At the DFT-r2SCAN level, a Li atom occupying a Hf lattice site in HfO2 (hafnium oxide) [Pca2_1] (remark: this charge state isn't settled) shows a distance from the Li atom to its nearest neighbour, O (charge +1) of 1.93 Å and a displacement of the Li atom from the lattice site (charge +1) of 0.52 Å. At the PBE0-D3(BJ) level, gaseous MgCpMe shows a shortest Mg-C distance (centre to ligand) of 2.077 Å, a longest Mg-C distance (centre to ligand) of 2.326 Å, an intrinsic atomic orbital charge on the central Mg of 1.55 e and a Bader charge on the central Mg of 1.62 e. At the PBEsol ΔSCF on r2SCAN+rVV10 geometries level, an N atom (in C2H6N; bonded to 2 C, and to 2 Mo of the surface) of reacted Ta(NMe2)5 (split into C8H24N4Ta (on Mo) and C2H6N (on Mo)) on pristine Mo(110) (coverage 0.89 per nm²) (remark: not checked against measurements; other products may be lower) shows a core-level N 1s binding-energy shift (relative to N bonded to 2 C and Ta in gaseous Ta(NMe2)5, the mean over its unlike such atoms, after adding the adsorbate-free surface's work function) of 0.40 eV. At the DFT-r2SCAN level, a single N2 molecule in an interstitial position in amorphous 1:2 In-Zn oxide (charge 0, as an N2 molecule, with N bonded to In at 2.40 Å, and N bonded to Zn at 2.35 Å) (remark: a learned potential made the glass) shows a N-N bond length of 1.096 Å, a highest harmonic wavenumber of the defect's atoms, with the host held of 2354 cm-1 and a mean Bader charge of that N of -0.06 e. According to r2SCAN-D4//ωB97X-D3(BJ), gaseous WSCl⁻ (triplet, anion of: chlorosulfidotungsten) (remark: the singlet is spin-contaminated, so the true gap is probably about twice this; a ground state's spin is unsure) has an electronic energy of the singlet relative to the triplet of -0.09 eV. At the PBE0-D3(BJ)//ωB97X-D3(BJ) level, Re–NH2 bond cleavage in gas-phase Re(NH2) (remark: not checked against measurements) shows a bond dissociation energy at 0 K of 2.74 eV. According to r2SCAN+rVV10, the clean AlN(10-10) surface with an adsorbed Pd_4 cluster (lowest flat-lying form) has a shortest Pd-Pd distance within the cluster of 2.58 Å, a shortest distance to a surface N atom of 2.02 Å, a net Bader charge on the cluster of -1.02 e, a net Hirshfeld spin moment on the cluster of 1.6 μB and an adhesion energy against the free cluster frozen in this shape (positive if bound) of 8.90 eV. According to PBE0-D3(BJ)//ωB97X-D3(BJ), the gas-phase electron-impact dissociative ionization RhO(OH)2 + e⁻ → OH⁺ + RhO(OH) + 2e⁻ (remark: not checked against measurements) has a thermochemical threshold energy at 0 K of 15.94 eV. At the PBE0-D3(BJ) level, the gas-phase reaction Ti(MeCp)(OiPr)3 → Ti(MeCp)(OH)(OiPr)2 + propene shows a magnitude of the transition state's imaginary frequency of 1523 cm-1, a C-H distance in the transition state (breaking bond) of 1.272 Å, a O-C distance in the transition state (breaking bond) of 2.136 Å and a O-H distance in the transition state (forming bond) of 1.401 Å. At the DFT-r2SCAN level, Ga substituting for Rh at the (110) antiphase boundary in Rh-Al compound RhAl [Pm-3m] (with a shift of 1/2[1-11], after sliding sideways from the ideal structure) shows a Bader charge of Ga (on the site nearest the fault plane) of -0.40 e, a distance from Ga to its nearest atom (on the site nearest the fault plane) of 2.635 Å, a Bader charge of Ga (far from the fault) of -0.71 e, a distance from Ga to its nearest atom (far from the fault) of 2.633 Å and a relaxation volume (far from the fault) of 4.2 Å³. At the PBE0-D3(BJ)//ωB97X-D3(BJ) level, electron-impact cracking of Ir(NH2)3 gas to Ir(NH2)2⁺ + NH2 + 2e⁻ (remark: not checked against measurements; a ground state's spin is unsure) shows a thermochemical threshold energy at 0 K of 11.33 eV. At the optB88-vdW//r2SCAN+rVV10 level, an inhibitor layer of HCOOH (bound by HCOOH → CHO2* + ½ H2) on bare W(110) surface (1.48 nm² cell) (remark: r2SCAN+rVV10 missed its lab check on layers' densities and losses) shows a reaction energy per added molecule (from 0 to 0.7 per nm²) of -2.10 eV, a reaction energy per added molecule (from 0.7 to 1.3 per nm²) of -2.15 eV, a reaction energy per added molecule (from 1.3 to 2 per nm²) of -2.03 eV, a reaction energy per added molecule (from 2 to 2.7 per nm²) of -2.34 eV, a reaction energy per added molecule (from 2.7 to 4 per nm²) of -2.20 eV and a reaction energy per added molecule (from 4 to 4.7 per nm²) of -2.31 eV. At the G0W0 from r2SCAN + r2SCAN relaxation energies level, a Nb atom occupying a Zr lattice site in monoclinic ZrO2 (remark: less sure for a partly filled d or f shell; the host's gap may be too narrow; not converged with the cell's size; not checked against measurements) shows a transition level above valence band (+1/0) of 3.91 eV. At the B3LYP-D4/C-PCM with 12 explicit outer waters level, the aqueous [Sb(C2H6O7P2)(OH)(H2O)2] complex (square pyramidal, singlet, ligand bound by 2 phosphoryl O, protonated at alcohol O and phosphoryl O ×2; ligand, in any protonation state: 1-hydroxyethane-1,1-diphosphonate) shows a mean bond length from Sb to the ligand's phosphoryl O of 2.086 Å, a mean bond length from Sb to hydroxide of 2.066 Å, a mean bond length from Sb to water of 2.572 Å, a number of hydrogen bonds donated to the outer waters of 5 and a number of hydrogen bonds accepted from the outer waters of 7. According to DFT-HSE06, an interstitial O2 molecule in amorphous In-Ga oxide (In:Ga = 2:1) (at a site beside a void where it rests at charge 0 as a triplet O2 molecule, with O bonded to Ga at 2.33 Å, and O bonded to In at 2.41 Å) (remark: a learned potential made the glass; not checked against measurements, and a related check on crystals missed; one site in one model; includes a lasting rearrangement of the glass) has a transition level below conduction band (0/-2) of 0.76 eV and a transition level below conduction band (-1/-2) of 0.26 eV. At the DFT-HSE06 level, a Cu atom occupying an Al lattice site in rhombohedral AlF3 (remark: less sure for a partly filled d or f shell; the host's gap may be too narrow; this method missed its lab check) shows a transition level above valence band (0/-1) of 3.98 eV, a transition level below conduction band (0/-1) of 6.56 eV, a transition level above valence band (-1/-2) of 9.33 eV and a transition level below conduction band (-1/-2) of 1.20 eV.